Simulation summary

RPBE ΔSCF on r²SCAN+rVV10 geometries gives a surface Mo atom (bonded to 10 Mo, and to N of the adsorbate; 0.1 Å above the adsorbate-free surface's top heavy atom; one of 2 alike) beside reacted Sn(NMe2)4 (split into C4H12N2Sn (on Mo) and 2 × C2H6N (on Mo)) on bare (110)-oriented molybdenum surface (surface coverage 0.89 nm⁻²) (remark: its lab check passed, but had no case like this; other products may be lower) a Mo 3d5/2 BE (vs. E_F, one-point calibration to experiment) of 227.72 eV and a Mo 3d5/2 core-level shift with respect to the substrate line of -0.18 eV.